{"compound": "elemental ruthenium (Ru)", "space_group": "P63/mmc", "system": "midpoint of the γ-line for 1/3[1-100] displacement on (0001), in a short supercell", "method": "r2SCAN", "remark": "not checked against measurements", "generalized stacking fault energy [mJ/m²]": 975}
{"compound": "dehydrated a-SiO2 surface carrying free OH groups (1.4 per nm²) alongside strained, exposed Si atoms", "system": "O atom (bonded to O and Si of the surface) of adsorbed atomic O, coverage 0.69 per nm²", "method": "r2SCAN on r2SCAN+rVV10 geometries", "remark": "one small patch, and a learned potential made the glass; the surface is metastable, as it has a lower form; a bond of the surface opens; less sure, as electrons probably drifted into a level that the hole pulls down", "Bader charge of O (with the core hole, counting its charge) [e]": -0.43, "adsorbate's gain of Bader electrons with the core hole (which overstates the charge transfer)": 0.64}
{"compound": "CF4(ads) on a-InGaZnO4, OH site density 6.9 /nm²", "system": "coverage 0.86 per nm², intact", "method": "ωB97M-V//r2SCAN+rVV10", "remark": "not checked against measurements; one small patch, and a learned potential made the glass; the surface is metastable, as it has a lower form", "adsorption energy (negative if bound) [eV]": -0.33}
{"compound": "Mn at the Σ17 (410)[001] symmetric tilt grain boundary in fcc Cu", "system": "substituting for Cu, 1.26 solute atoms per nm²", "method": "r2SCAN + Landauer transport", "remark": "this method missed its lab check on pure metals' clean boundaries; the functionals differ widely on the added resistance; what a magnetic solute adds depends strongly on the functional; may not be converged", "specific resistance of one spin channel alone (spin up) [fΩ m²]": 0.257, "specific resistance of one spin channel alone (spin down) [fΩ m²]": 0.325}
{"compound": "diamond cubic elemental silicon", "space_group": "Fd-3m", "system": "Ga-vacancy complex (Ga_{Si}–V_{Si}), net spin 0 μB at charge +1 and 1 μB at charge 0", "method": "HSE06 + one-dimensional multiphonon theory", "remark": "such values missed their lab check badly, and real capture can be far faster", "direct multiphonon capture cross-section at 300 K (hole capture at charge 0) [cm²]": 2.3e-14, "direct multiphonon capture cross-section at 150 K (hole capture at charge 0) [cm²]": 1.7e-14, "direct multiphonon capture cross-section at 450 K (hole capture at charge 0) [cm²]": 2.5e-14, "direct multiphonon capture coefficient at 300 K (hole capture at charge 0) [cm³/s]": 3.6e-07, "activation energy of the capture cross-section near 300 K (hole capture at charge 0) [eV]": 0.01}
{"compound": "gas-phase dissociative ionization e⁻ + SiH2=NH → SiH2⁺ + NH + 2 e⁻", "system": "parent molecule: silanimine", "method": "PBE0-D3(BJ)//ωB97X-D3(BJ)", "remark": "not checked against measurements", "thermochemical threshold energy at 0 K [eV]": 13.52}
{"compound": "SiI4 adsorbed on the clean NiAl(110) surface", "system": "coverage 1.08 per nm², intact", "method": "r2SCAN+rVV10", "remark": "this method missed its lab check; at best metastable, as a reacted form is lower in r2SCAN+rVV10", "adsorption energy (negative if bound) [eV]": -0.73}
{"compound": "non-crystalline In–Ga–Zn oxide with [In]:[Ga]:[Zn] = 1:1:2", "system": "In atom (bonded to 6 O; to 5 O without the defect; 2.76 Å from the defect) at an O vacancy holding two H (charge +2; as one H on metal and a hydroxyl; the missing O was bonded to 2 In and 2 Zn; nearest metals In at 2.0 Å, Zn at 2.5 Å, In at 2.8 Å, Zn at 3.1 Å and Zn at 3.5 Å)", "method": "LAK on r2SCAN geometries", "remark": "such values missed their lab check, which had only other elements; a learned potential made the glass", "quadrupole coupling C_Q of ¹¹⁵In [MHz]": 252}
{"compound": "SiI2N(C(CH3)(NCH3))(CH3) adsorbed on Ru/Si-terminated CsCl-type RuSi(110)", "method": "optB88-vdW//rev-vdW-DF2", "remark": "the same calculation in rev-vdW-DF2 missed its lab check", "formation energy (against CH4(g), NH3(g), SiH4(g), HI(g) and H2(g)) [eV]": -0.22}
{"compound": "wz-ZnO with Mg on 50% of all cation sites, ordered into alternate cation layers along c", "system": "stress-free, Zn24Mg24O48 cell, uniform polarization reversal through the layered hexagonal structure", "method": "LDA", "spontaneous polarization (half the charge switched along c) [μC/cm²]": 81.1}
{"compound": "aluminium (Al)", "space_group": "Fm-3m", "system": "Ti_Al–F_Al pair (with F off-center), 108-site supercell, 4.34 Å apart, on lattice sites 4.88 Å apart, sharing 1 host neighbour, F beside 3 Al", "method": "r2SCAN", "remark": "this method missed its lab check on indium's pairs in Cu and Ag; may include binding to the vacancy beside F; the interaction reaches far, so further shells and periodic images may matter; may not be converged with the k-mesh", "binding energy (positive if they attract) [eV]": 0.040}
{"compound": "SiBr4 adsorbed on the clean RuAl(110) surface", "system": "coverage 1.00 per nm², reacted: split into SiBr (on Ru), 2 × Br (on Al and Ru) and Br (on Ru), 3 Br-Si bonds opened", "method": "r2SCAN+rVV10", "remark": "this method missed its lab check; other products may be lower", "reactive adsorption energy from the gas (negative if exothermic) [eV]": -5.27}
{"compound": "Si-N bond breaking by H2O (NH3-assisted, aqueous, Si3N4 cluster model Si(NH2)3-N(SiH3)2)", "system": "3 further explicit waters, etchant at 1 mol/L, associative path", "method": "PBE0-D3(BJ)/SMD//B3LYP-D4", "remark": "this method missed its lab check", "Gibbs energy of the fourth transition state relative to the separated reactants (H transfer, 25 °C) [kJ/mol]": 49.4, "Gibbs energy of the fourth intermediate relative to the separated reactants (adduct, 25 °C) [kJ/mol]": 43.9, "Gibbs energy of the fifth transition state relative to the separated reactants (Si-N breaks, 25 °C) [kJ/mol]": 46.6, "Gibbs energy of the product complex relative to the separated reactants (25 °C) [kJ/mol]": -30.9}
{"compound": "the reaction cyclo[CCCH(O)CHCH]* → CHCHCCCHO* on Mo(321)", "method": "harmonic transition-state theory on r2SCAN+rVV10//rev-vdW-DF2", "remark": "the same calculation in rev-vdW-DF2 missed its lab check on barriers", "log10 of the forward rate constant in s⁻¹ (200 °C)": 9.2, "log10 of the forward rate constant in s⁻¹ (300 °C)": 9.9, "log10 of the forward rate constant in s⁻¹ (400 °C)": 10.4, "log10 of the backward rate constant in s⁻¹ (300 °C)": 5.1}
{"compound": "aqueous conversion of [Fe(H2O)6]²⁺ (octahedral, quintet) to [Fe(H2O)5]²⁺ (trigonal bipyramidal, quintet)", "system": "balanced by liquid water", "method": "r2SCAN-D4/SMD//B3LYP-D4 with no outer waters", "remark": "not checked against measurements", "standard Gibbs energy change at 25 °C [kJ/mol]": 21.0}
{"compound": "bare CoSi2(111), ending in a Si-Co-Si trilayer", "system": "C atom (bonded to 3 H and N; one of 6 alike) of intact adsorbed ZrCp(NMe2)3, coverage 0.91 per nm²", "method": "RPBE ΔSCF on r2SCAN+rVV10 geometries", "remark": "not checked against measurements", "core-level C 1s binding-energy shift (relative to C bonded to 3 H and N in gaseous ZrCp(NMe2)3, after adding the adsorbate-free surface's work function) [eV]": -0.28}
{"compound": "non-crystalline Al2O3", "system": "reaction Al-O + H2S → Al-SH + H-O of one molecule with one Al-O bond, at one 1.88 Å bond picked for a low transition state and for a low product, with the attacked Al bonded to 5 O, and the leaving O to 3 Al at angles of 94° and 131° to the bond, at the transition state", "method": "r2SCAN+rVV10", "remark": "a learned potential made the glass; other bonds change too; the attacked bond doesn't fully break; a higher saddle may lie on the way", "Bader charge of the attacked Al [e]": 2.51, "Bader charge of the leaving O [e]": -1.56, "Bader charge of the molecule's S [e]": -0.52, "Bader charge of the transferred H [e]": 0.39}
{"compound": "the gas-phase reaction CH3N(CH3)CH2C(CH3)O → CH3C(CH2)O + N(CH3)2", "method": "RPBE//PBE0-D3(BJ)", "remark": "not checked against measurements", "reaction enthalpy at 298 K [kJ/mol]": 234.6}
{"compound": "amorphous HfO2 surface with an OH density of 6.7 nm⁻²", "system": "reaction HfCl4 → HfCl3* + Cl* at a full inhibitor layer of ethanol (bound by EtOH + OH* → C2H5O* + H2O; 5.9 per nm²), less one molecule per cell,, 1.19 nm² cell, gas at 10 Pa", "method": "transition-state theory on rev-vdW-DF2//r2SCAN+rVV10", "remark": "not checked against measurements; one patch of a glass that a learned potential made; the product can fall back, so it assumes a further step that takes 1 s; the top may be a constrained point on the way into the layer; with estimated vibrations", "log10 of the net rate per site in s⁻¹, ignoring competing reactions (150 °C)": -9.1, "log10 of the net rate per site in s⁻¹, ignoring competing reactions (250 °C)": -10.0, "log10 of the net rate per site in s⁻¹, ignoring competing reactions (350 °C)": -10.5}
{"compound": "cubic zinc-blende GaN with 4.17% of the cations substituted by Gd", "system": "stress-free, one quasi-random Ga46Gd2N48 cell", "method": "r2SCAN", "remark": "not checked against measurements", "lattice constant a [Å]": 4.533}
{"compound": "V_O near the a-SiO2/a-InGaZnO4 interface", "system": "1.3 Å into the amorphous InGaZnO4 from interface 1, at a site bonded to 1 Ga + 2 In", "method": "TASK", "remark": "one site in one model; one charge is only metastable; the glass itself may hold the carrier; not converged with the cell's size; a lower structure may be missing; the same calculation in HSE06 missed its lab check", "transition level above valence band of amorphous InGaZnO4 (+2/+1) [eV]": 2.53}
{"compound": "bare W(110)", "system": "reaction FC6H4NH2 → C6H5FN* + H* (by C-H scission), 1.13 nm² cell", "method": "rev-vdW-DF2//r2SCAN+rVV10", "remark": "not checked against measurements", "reaction energy (from the separated reactants to the adsorbed products) [eV]": -3.15}
{"compound": "Ge(110) surface with its remaining dangling bonds terminated by H", "system": "reaction H2Se(g) → SeH* + H* (dissociative adsorption) at two bonded surface atoms (bare Ge and bare Ge), 1.36 nm² cell", "method": "r2SCAN+rVV10", "remark": "this method missed its lab check on barriers", "activation barrier (from the adsorbed state) [eV]": 0.21, "transition-state energy (relative to the separated reactants) [eV]": -0.52, "reverse barrier [eV]": 1.53}
{"compound": "gas-phase reaction AlEt2Cl + NH3 → AlEtCl(NH2) + C2H6", "method": "PBE0-D3(BJ)", "remark": "not checked against measurements; the barrier from the reactants' complex may be much higher", "activation enthalpy at 298 K (one step, from separated reactants) [kJ/mol]": -0.8, "activation entropy at 298 K and 1 bar (one step, from separated reactants) [J/(mol K)]": -155}